Calculated properties

| compound | symmetry | case | functional | remark | result |
|---|---|---|---|---|---|
| Ge2SiC | Pm, monoclinic | In substituting for Si (next to 3 C), substitution level 1/6 | GFN1-xTB (tight binding) | - | density of states within about 0.4 eV of the Fermi level 0.182 states/eV per atom |
| TaVMo8Si6 | C2 | - | MS-B86bl | - | density of states within about 0.4 eV of the Fermi level 0.621 states/eV per atom |
| Rh2NiZn4 | I4/mmm | Al substituting for Zn, 1 in 16 | GGA-PBEsol | - | density of states within about 0.4 eV of the Fermi level 0.260 states/eV per atom |
| Hf3ZrIn3 | P63/m, hexagonal | - | HSE | - | density of states within about 0.4 eV of the Fermi level 0.473 states/eV per atom |
| AuNiBi | F-43m, cubic | neutral Au-on-Bi antisite defect, 24-atom simulation cell | DFT-LDA | - | density of states within about 0.4 eV of the Fermi level 0.591 states/eV per atom |
| InCu3O2 | Ibam, orthorhombic | Cd substituting for In, doped with 16.7% cadmium | HSE | - | density of states within about 0.4 eV of the Fermi level 0.083 states/eV per atom |
| TaN | P-62m | Pd substituting for Ta (3-fold site), 1 in 18 | OFR2 | - | density of states within about 0.4 eV of the Fermi level 0.213 states/eV per atom |
| Au2CuIn2Sn | P-4m2, tetragonal | Zn substituting for Cu, substitution level 1/4 | r²SCAN | - | density of states within about 0.4 eV of the Fermi level 0.344 states/eV per atom |
| Ta3NbW3 | Amm2, orthorhombic | - | r²SCAN | - | density of states within about 0.4 eV of the Fermi level 0.801 states/eV per atom; energy of mixing from Ta4W3 and Nb4W3 in the I4/mmm structure 0.199 meV/atom |
| Mg15Sb | P-6m2, hexagonal | neutral Mg vacancy (site 5 of 5), 48-atom simulation cell | GGA-PBEsol | - | density of states within about 0.4 eV of the Fermi level 0.413 states/eV per atom |
| A15 V3Au | - | - | vdW-DF3-opt1 | - | density of states within about 0.4 eV of the Fermi level 1.418 states/eV per atom |
| Sr2PdCuAs2 | P-6m2 | neutral Pd-on-Cu antisite, 24-atom cell | GGA-PBEsol | doubtful | density of states within about 0.4 eV of the Fermi level 0.392 states/eV per atom |
| NbMo3S4Se4 | - | two-dimensional (2D) nanosheet | GGA-PBEsol | - | density of states within about 0.4 eV of the Fermi level 0.353 states/eV per atom |
| anti-CdI2-type dititanium oxide | - | - | OFR2 | - | density of states within about 0.4 eV of the Fermi level 0.386 states/eV per atom |
| Ba4Ir2O9 | P-3m1, trigonal | - | DFT-LDA | - | density of states within about 0.4 eV of the Fermi level 0.582 states/eV per atom; spin polarisation near the Fermi level -4.85 %; largest spin moment on one atom 0.775 μB |
| Ti6C5O | C2/m, monoclinic | neutral Ti vacancy (site 2 of 2), 36-atom simulation cell | r²SCAN | - | density of states within about 0.4 eV of the Fermi level 0.208 states/eV per atom |